| Crystal | Case | Functional | Remark | Result |
|---|---|---|---|---|
| Sn–O bond cleavage by F⁻ in the tin silicate cluster model Sn(OH)3-OSi(OH)3 in aqueous solution | 3 additional explicit H₂O, etchant at 1 mol L⁻¹, path starting with binding of the new group at the metal center | PBE0-D3(BJ)/SMD//B3LYP-D4 | this method missed its lab check; the change with temperature is unreliable; the metal has fewer neighbors than in many solids, so may react far more easily than its film; the metal may hold too few waters; ωB97M-V's barriers on metals are below measured ones; forms with a further bridge, which can be much lower, were left out | log10 k (Eyring, per bond, k in s⁻¹, 80 °C, 1 M etchant) 7.0 |
| N(CH3)4⁺-assisted Si–N cleavage by aqueous OH⁻ in the Si(CH3)3-NHSiH3 model of SiCN | 3 extra explicit H2O, [preassociated etchant] = 1 M, associative mechanism | PBE0-D3(BJ)/SMD//B3LYP-D4 | this method missed its lab check; the change with temperature is unreliable; ωB97M-V's Si-N barriers are far below those from measured etch rates | lg(k/s⁻¹) per bond from Eyring theory at 80 °C and c(preassociated etchant) = 1 mol/L -2.6 |
| Ga–N bond rupture by aqueous H3PO4 attack on the [Ga(OH)3–NH2]⁻ cluster used to model GaN in alkali | 3 additional explicit H₂O, etchant at 1 mol L⁻¹, path starting with binding of the new group at the metal center | r2SCAN-D4/SMD//B3LYP-D4 | this method missed its lab check; the change with temperature is unreliable; the metal has fewer neighbors than in many solids, so may react far more easily than its film; the metal may hold too few waters; ωB97M-V's barriers on metals are below measured ones | log10 k (Eyring, per bond, k in s⁻¹, 80 °C, 1 M etchant) 8.6; log10 k (Eyring, per bond, k in s⁻¹, 160 °C, 1 M etchant) 9.5 |
| Al-Sb hydrolysis step in acidic wet etching of AlSb (modeled by the Al(OH)2(H2O)-SbH2 cluster) with aqueous H3O⁺ | 3 additional explicit water molecules, 1 M etchant, hydrolysis | r2SCAN-D4/SMD//B3LYP-D4 | this method missed its lab check; the change with temperature is unreliable; the metal has fewer neighbors than in many solids, so may react far more easily than its film; the metal may hold too few waters; ωB97M-V's barriers on metals are below measured ones | log10 k (Eyring, per bond, k in s⁻¹, 80 °C, 1 M etchant) 7.9; log10 k (Eyring, per bond, k in s⁻¹, 160 °C, 1 M etchant) 7.7 |
| aqueous cleavage of the Si-O bond of Si(OH)3-OB(OH)2 (a cluster model of borosilicate glass) by two HF | 3 extra explicit H2O, [preassociated etchant] = 1 M, associative mechanism | PBE0-D3(BJ)/SMD//B3LYP-D4 | this method missed its lab check; the change with temperature is unreliable | lg(k/s⁻¹) per bond from Eyring theory at 80 °C and c(preassociated etchant) = 1 mol/L 2.8 |
| oxidation by aqueous ClO⁻ of the Ge–Ge bond in germanium modeled as a GeH(GeH3)2–GeH3 cluster | 3 additional explicit water molecules, 1 M etchant, single-step oxidation | LC-ωPBE-D3(BJ)/SMD//B3LYP-D4 | this method missed its lab check; the change with temperature is unreliable; only the oxidant's O transfer was searched, and its Cl transfer may be much faster; ωB97M-V's barriers for Ge and SiGe are far above those from measured etch rates | log10 k (Eyring, per bond, k in s⁻¹, 80 °C, 1 M etchant) -11.0 |
| the aqueous cleavage of the Si-C bond of SiF3-CH2F (a cluster model of a low-k film, as made or after a plasma) by F⁻ | 3 further explicit waters, etchant at 1 mol/L, associative path | LC-ωPBE-D3(BJ)/SMD//B3LYP-D4 | this method missed its lab check; the change with temperature is unreliable | log10 k (Eyring, per bond, k in s⁻¹, 80 °C, 1 M etchant) -5.1 |
| aqueous reaction of HF with B(OH)2-OSi(OH)3 (a model cluster for borosilicate glass) that breaks the B–O bond | 1 explicit waters beyond the reactants, c(etchant) = 1 mol/L, associative | ωB97M-V/C-PCM//B3LYP-D4 | this method missed its lab check; the change with temperature is unreliable | log10 k (Eyring, per bond, k in s⁻¹, 80 °C, 1 M etchant) 0.1 |
| Ga–O bond breaking mediated by two HF in the Ga2O3 model compound Ga(OH)2(H2O)-OGa(OH)2(H2O) in water | 3 additional explicit water molecules, 1 M preassociated etchant, incoming ligand binds to the metal first | PBE0-D3(BJ)/SMD//B3LYP-D4 | this method missed its lab check; the metal has fewer neighbors than in many solids, so may react far more easily than its film; the metal may hold too few waters; ωB97M-V's barriers on metals are below measured ones; forms with a further bridge, which can be much lower, were left out | lg(k/s⁻¹) per bond from Eyring theory at 25 °C and c(preassociated etchant) = 1 mol/L 5.9 |
| Ti–N bond cleavage in TiF3-NH2 (a cluster model of an oxidized titanium nitride surface) by HF in aqueous solution | 3 additional explicit H₂O, etchant at 1 mol L⁻¹, path starting with binding of the new group at the metal center | LC-ωPBE-D3(BJ)/SMD//B3LYP-D4 | this method missed its lab check; the change with temperature is unreliable; the metal has fewer neighbors than in many solids, so may react far more easily than its film; the metal may hold too few waters; ωB97M-V's barriers on metals are below measured ones | log10 k (Eyring, per bond, k in s⁻¹, 80 °C, 1 M etchant) 3.5 |
| the aqueous oxidation of the Ge-Si bond of GeH(SiH3)2-SiH3 (a cluster model of SiGe) by peracetic acid with HF | 3 further explicit waters, etchant at 1 mol/L, its parts already together, one-step oxidation | r2SCAN-D4/SMD//B3LYP-D4 | this method missed its lab check; the change with temperature is unreliable; ωB97M-V's barriers for Ge and SiGe are far above those from measured etch rates | lg(k/s⁻¹) per bond from Eyring theory at 80 °C and c(preassociated etchant) = 1 mol/L -0.4 |
| aqueous cleavage of the Si-N bond of SiCl(OH)2-NHSiH3 (a cluster model of nitride with leftover Cl) by F⁻ with NH4⁺ | 3 extra explicit H2O, [preassociated etchant] = 1 M, associative mechanism | r2SCAN-D4/SMD//B3LYP-D4 | this method missed its lab check; the change with temperature is unreliable; ωB97M-V's Si-N barriers are far below those from measured etch rates | lg(k/s⁻¹) per bond from Eyring theory at 80 °C and c(preassociated etchant) = 1 mol/L 5.4 |
| aqueous cleavage of the Si-O bond of Si(OH)3-OSi(CH3)3 (a cluster model of a silylated oxide or low-k film) by water (helped by H3PO4) | 1 M etchant, 3 more waters treated explicitly, associative channel | LC-ωPBE-D3(BJ)/SMD//B3LYP-D4 | this method missed its lab check; the change with temperature is unreliable | log10 k (Eyring, per bond, k in s⁻¹, 80 °C, 1 M etchant) -1.3; log10 k (Eyring, per bond, k in s⁻¹, 160 °C, 1 M etchant) -0.8 |
| wet-etch step in which aqueous OH⁻ breaks the Si-H bond of the silicon model cluster Si(SiH3)3-H | 1 M etchant, 6 more waters treated explicitly, associative channel | LC-ωPBE-D3(BJ)/SMD//B3LYP-D4 | this method missed its lab check; the change with temperature is unreliable | log10 k (Eyring, per bond, k in s⁻¹, 80 °C, 1 M etchant) -1.2 |
| Si–N bond cleavage by aqueous HF2⁻ in the silicon nitride cluster model SiF3-N(SiH3)2 | 1 M etchant, 4 more waters treated explicitly, associative channel | LC-ωPBE-D3(BJ)/SMD//B3LYP-D4 | this method missed its lab check; the change with temperature is unreliable; ωB97M-V's Si-N barriers are far below those from measured etch rates | log10 k (Eyring, per bond, k in s⁻¹, 80 °C, 1 M etchant) 7.3 |
| aqueous cleavage of the Si-H bond of SiH(CH3)2-H (a cluster model of hydrogen-rich SiC or SiCO) by F⁻ | 1 M etchant, 3 more waters treated explicitly, associative channel | DLPNO-CCSD(T)/CBS//B3LYP-D4 plus ωB97M-V/SMD solvation | this method missed its lab check; the change with temperature is unreliable | log10 k (Eyring, per bond, k in s⁻¹, 80 °C, 1 M etchant) -5.1 |